tetragonal NbRh3In2 (space group P4/mmm) / DFT (LDA) / DOS within ~0.4 eV of E_F 0.566 states/eV per atom
TaW3N4 (space group P-6m2), C substituting for N (next to 3 Ta and 3 W), 1 in 16 / r2SCAN+rVV10 / DOS within ~0.4 eV of E_F 0.410 states/eV per atom
LaCuO3 (space group R-3c), In substituting for Cu, 1 in 8 / r2SCAN+SOC / DOS within ~0.4 eV of E_F 0.257 states/eV per atom
tetragonal CaRhGe3 (space group I4mm), Mg atom occupying a Ca lattice site (Mg_Ca), 1 out of 5 / HISS / DOS within ~0.4 eV of E_F 0.305 states/eV per atom
Sn2GeSi11 (space group P1), Ga substituting for Sn (next to 2 Si and 2 Sn), 1 in 4 / DFT-r2SCAN / DOS within ~0.4 eV of E_F 0.040 states/eV per atom
Pt6AgSn (space group P4/mmm), Mg substituting for Ag, 1 in 4 / DFT-HSE06 / DOS within ~0.4 eV of E_F 0.641 states/eV per atom
Ba2RuFeO6 (space group Fm-3m) / WC (remark: not the ground state) / DOS within ~0.4 eV of E_F 0.681 states/eV per atom / spin polarisation near the Fermi level 24.68 % / max. atomic spin moment m_s 3.474 μB
Zr4FeCo (space group I422), neutral Zr vacancy, 24-atom cell / DFT-PBEsol / DOS within ~0.4 eV of E_F 1.134 states/eV per atom